First-principles data

Q: What does rev-vdW-DF2 give for SiH4 on Rh(111) with 11.9 preadsorbed F atoms per nm² (supercell area of 1.01 nm²) (remark: a rough estimate, and no saddle)?
A: The penetration energy of the molecule through the preadsorbed layer vs. gas phase is 0.42 eV.

Q: What does rev-vdW-DF2 give for Ti(CH3)Cl3 on Si-terminated C54 TiSi2(111) with 5.9 preadsorbed I atoms per nm² (supercell area of 1.36 nm²) (remark: the layer has a lower arrangement that the search missed; a rough estimate, and no saddle; the path's top lies elsewhere)?
A: The penetration energy of the molecule through the preadsorbed layer vs. gas phase is 0.65 eV.

Task: estimate the r²SCAN+rVV10//rev-vdW-DF2 result for WBr5* on Si-terminated tetragonal WSi2(112) with Cl* preadsorbed at 6.4 nm⁻² (supercell area of 1.24 nm²) (remark: the layer has a lower arrangement that the search missed; may include a further rebuilding of the surface; a rough estimate, and no saddle).
Answer: penetration energy of the molecule through the preadsorbed layer vs. gas phase 0.50 eV

Task: estimate the rev-vdW-DF2 result for Al(CH3)3 adsorbed on Al-terminated γ-TiAl(110) precovered with 3.7 CH3CH(CH3)O per nm² (1.37 nm² cell) (remark: the search may have missed a lower arrangement of the layer; a rough estimate, and no saddle).
Answer: penetration energy of the molecule through the preadsorbed layer vs. gas phase 0.13 eV

Task: estimate the optB88-vdW//rev-vdW-DF2 result for TiCl4 on Al-terminated Al3Ti(110) with 3.6 preadsorbed CH3CH(CH2)CH3 per nm² (supercell area of 1.4 nm²) (remark: a rough estimate, and no saddle).
Answer: penetration energy of the molecule through the preadsorbed layer vs. gas phase 0.27 eV